Computed values

Rb5AuCl4 in I4/mmm by HSE06 => calculated band gap 3.4 eV
C10H6CaN4O4 in I41/amd by r²SCAN+rVV10 => bulk elastic modulus 31 GPa
SrIrSn2 in Cmcm by r2SCAN => reflectance at 450 nm 42 %, reflectance at 550 nm 44 %, reflectance at 633 nm 45 %, reflectance at 650 nm 45 %
CsNa2P in Pmmn by r²SCAN + SOC => spin splitting ΔEVB 0.00 meV, linear spin-splitting coefficient for holes 0.00 eV Å, spin-splitting energy ΔE (CB) 0.00 meV, spin-splitting parameter α of the conduction band 0.00 eV Å
LiMnV(PO4)2F2 in P1 by r²SCAN+U => magnetic moment per atom 0.0 μB/atom
L12 FePt3 in Pm-3m by r2SCAN => Vzz at the Fe nucleus 1.19 ×10²¹ V/m², Fe quadrupolar asymmetry parameter ηQ 0.00
Ag3RuF6 in P21/c by r2SCAN => Vzz at the Ru nucleus -21.6 ×10²¹ V/m², Ru quadrupolar asymmetry parameter ηQ 0.02, Ru NQCC (absolute value) 241 MHz, position of the highest-frequency peak in the ruthenium NQR spectrum 72.2 MHz
Ni5ZnSe in P4/mmm by r2SCAN => formation energy per atom -0.1 eV/atom
Tl3CrSe3 in P21/m by r²SCAN+rVV10 => m*_DOS (electrons) 0.44 m_0, effective density of states for electrons at T = 300 K 7.3e+18 per cm³, splitting between the lowest CB and the next like-spin CB 0.00 eV, effective mass of holes 0.35 m_0, mdh* 0.76 m_0, effective density of states at the valence band edge at 300 K 1.7e+19 per cm³
Pd7ZnP2Te2 in I4/mmm by r2SCAN => stiffness matrix element C11 173 GPa, stiffness matrix element C12 107 GPa, stiffness matrix element C13 85.7 GPa, stiffness matrix element C33 186 GPa, stiffness matrix element C44 29.2 GPa, stiffness matrix element C66 76.6 GPa
Sr4Ga2O7 in P21/c by r2SCAN => valence-band separation Ev1 − Ev2 0.00 eV
Bi3PtO7 in C2221 by r2SCAN => Bi 6s partial density of states at the Fermi level per eV per Bi atom 0.19, Bi 6p partial density of states at the Fermi level per eV per Bi atom 0.022, Pt 5d partial density of states at the Fermi level per eV per Pt atom 0.46, O 2p partial density of states at the Fermi level per eV per O atom 0.30
Cs2AgLaI6 in P-3m1 by r²SCAN+rVV10 => ⟨q_Bader⟩(Cs) 0.86 e, ⟨q_Bader⟩(Ag) 0.34 e, ⟨q_Bader⟩(La) 1.83 e, ⟨q_Bader⟩(I) -0.65 e
CmO(OH) in P21/m by r2SCAN => electron effective mass along b 0.39 m_0, effective electron mass at 15° to the [10−1] direction 0.49 m_0, effective electron mass at 6° to the [101] direction 0.53 m_0
RbMn3Sb5 in P6/mmm by r²SCAN+rVV10 => N(EF) 0.40 per eV per atom
V3Cr2Co in P4/mmm by r2SCAN => formation energy per atom 0.0 eV/atom